Calculated properties

When Cr3Se4 (P-1) is calculated with PET-OMat-S (machine-learned potential) (remark: doubtful), the Voigt–Reuss–Hill shear modulus is 31.73 GPa, the E_Hill is 78.99 GPa, the Poisson's ratio from the Hill-averaged bulk and shear moduli is 0.244, the longitudinal sound velocity vl (polycrystalline) is 4.102 km/s, the speed of sound (shear waves, polycrystal) is 2.385 km/s and the Debye temperature from elastic wave velocities is 289.9 K.

We ran DFT (PBEsol) on SnPd2SbBi2 (Cm) and found that its Voigt–Reuss–Hill shear modulus is 21.33 GPa, its E_Hill is 59.29 GPa, its Poisson's ratio from the Hill-averaged bulk and shear moduli is 0.390, its longitudinal sound velocity vl (polycrystalline) is 3.450 km/s, its speed of sound (shear waves, polycrystal) is 1.464 km/s and its Debye temperature from elastic wave velocities is 170.3 K.

When NiAlGe (F-43m) is calculated with MACE-MPA-0 (machine-learned potential), the Voigt–Reuss–Hill shear modulus is 48.10 GPa, the E_Hill is 127.0 GPa, the elastic stiffness c11 is 164.3 GPa, the elastic stiffness c12 is 94.65 GPa, the elastic stiffness c44 is 59.71 GPa and the Poisson's ratio from the Hill-averaged bulk and shear moduli is 0.320.

We ran MACE-MPA-0+D3(BJ) (machine-learned potential) on CdHg2Zn2Se5 (R3m) and found that its Voigt–Reuss–Hill shear modulus is 14.07 GPa, its E_Hill is 38.68 GPa, its elastic stiffness c11 is 68.60 GPa, its elastic stiffness c12 is 42.16 GPa, its elastic stiffness c13 is 36.29 GPa and its elastic stiffness c33 is 96.97 GPa.